Calculated properties

TiO2 (anatase, 8 f.u.) with Ti partially replaced by 4 Al and 4 Sb, lowest arrangement found, stress-free, space group P2/c, the ideal anatase cell's axes a ≤ b, single domain at 0 K and fixed strain by DFT (PBEsol) (remark: the same calculation in r2SCAN+rVV10 missed its lab check) => mean static relative permittivity 9.35, static k-value in the a direction 9.78, static relative permittivity along the b axis 9.78, ε_c(0) 8.48
anatase TiO2 co-doped with 1 Dy substituting for Ti and 1 interstitial H per 8 formula units, lowest arrangement found, stress-free, space group P1, the ideal anatase cell's axes a ≤ b, single domain at 0 K and fixed strain by DFT-LDA (remark: the same calculation in r2SCAN+rVV10 missed its lab check; functionals disagree over twofold along one direction; the cell is polar, so this may be a frozen ferroelectric's response) => mean static relative permittivity 33.1, static k-value in the a direction 33.5, static relative permittivity along the b axis 42.5, ε_c(0) 23.4